Simulation summary

Compound	Space group	Theory	Remark	Highest optical phonon frequency at Γ [cm-1]
trigonal ZnCdHgSe3	P3m1	PBEsol	without LO-TO splitting	214
cubic ordered AcZn0.5Hg0.5	Fm-3m	PET-OMat-S (machine-learned potential)	without LO-TO splitting	81